Computed values

PET-OMat-S (machine-learned potential) gives MgMnSe2 [P-4m2] an elastic stiffness constant C44 of 19.05 GPa, a Hill-averaged Poisson ratio of 0.366, a longitudinal wave velocity of the polycrystalline aggregate of 4.115 km s⁻¹, a speed of sound (shear waves, polycrystal) of 1.894 km s⁻¹ and an elastic Debye temperature θD of 213.8 K.